Simulation summary

Q: What does r2SCAN+rVV10 give for Ti substituting for La in NaLa2FeO6 [R-3] (1 in 6)?
A: The net spin moment of the cell is 8 μB and the largest spin moment on one atom is 2.415 μB.